Calculated properties

## Mn₃N in No. 182
OFR2 results
remark: not the ground state
magnetic moment: 0.99 μB/atom

## yttrium niobate in No. 13, -1.2% [100] uniaxial strain
HSE06+BSE results
binding energy of the lowest direct exciton: 1.062 eV
energy of the lowest bright exciton: 4.887 eV
refractive index at 589 nm with excitons: 2.231